First-principles data

second intermediate in the aqueous cleavage of the Si-O bond of Si(OH)3-OSi(OH)3 (a cluster model of SiO2) by water (helped by acetic acid), 3 further explicit waters, etchant at 1 mol/L, associative path; at this point: adduct
functional: ωB97M-V/SMD//B3LYP-D4
Wiberg bond index of the Si–O bond to the leaving group: 0.32
IAO-derived charge of the silicon center: 1.89 e
IAO atomic charge on the departing O atom: -0.85 e

alpha-Al2O3 in R-3c, V_Al, defect charge 0, electron spin 3/2, point symmetry ~C3
functional: HSE
remark: the ground state is unsure
integrated spin density summed over all Al sites: -0.04 electrons
integrated spin density summed over all O sites: 3.04 electrons